First-principles data

crystal; symmetry; theory; remark; result
Sc6MoO12; R-3; r²SCAN; -; "strongest Raman line above 50 cm⁻¹ 804 cm⁻¹; scattering efficiency of the strongest Raman line above 50 cm⁻¹ 723.5 10⁻⁹ per cm and steradian; scattering efficiency of all the Raman lines above 50 cm⁻¹, longitudinal ones aside 1865.8 10⁻⁹ per cm and steradian; share of the strongest Raman line in the spectrum's area 39 %; highest vibration at Γ, without the longitudinal shift 804 cm⁻¹"
InAsS4; I-4; r²SCAN+rVV10; with a line 74% as strong at 79 cm⁻¹; strongest Raman line above 50 cm⁻¹ 272 cm⁻¹